{"compound": "Co₃Ni₄Al₇", "space_group": "P4mm, No. 99", "system": "Fe on the Al site (site 1 of 7), 7.14% Fe doping", "method": "v2-sregTM", "spin polarization around the Fermi energy [%]": 0.85, "maximum atom-resolved spin moment [μB]": 2.810}
{"compound": "FeRhPdZn", "space_group": "F4̄3m, No. 216", "system": "(110) facet, t_film = 8.4 Å", "method": "HISS", "remark": "doubtful", "spin polarization around the Fermi energy [%]": -23.81}
{"compound": "SrCoGe₂", "space_group": "R3̄m, No. 166", "system": "(112̄0) facet, t_film = 6.0 Å", "method": "vdW-DF-cx", "remark": "doubtful", "spin polarization around the Fermi energy [%]": -25.13, "maximum atom-resolved spin moment [μB]": 0.525}
{"compound": "ErS", "space_group": "Fm3̄m, No. 225", "system": "La on the Er site, site fraction 1/16", "method": "DFT (PBEsol)", "remark": "not the ground state", "spin polarization around the Fermi energy [%]": -91.41, "maximum atom-resolved spin moment [μB]": 2.372}